Computed values

Compound & Case & Method & Remark & Overall reaction energy per atom removed [eV] \\
\hline
(0001) LaF$_{3}$ & reaction La* + 3 F* + HCOOH(g) → La vacancy + LaF2(HCOO)(g) + HF(g) at a top La atom (originally bonded to 9 F), lateral cell area of 1.33 nm² & r2SCAN+rVV10 & this method missed its lab check on which materials etch & 6.12 \\